First-principles data

Crystal & Case & Theory & Remark & Quadrupole coupling C_Q of ¹⁷O [MHz] & Field-gradient asymmetry η \\
\hline
a-InGaZnO$_4$ (low density, 5.53 g/cc) & O atom (bonded to 3 In and 1 Zn at 1.97 to 2.27 Å), melt-quench model no. 3, without defects & r2SCAN meta-GGA & such values missed their lab check; a learned potential made the glass & 1.41 & 0.86 \\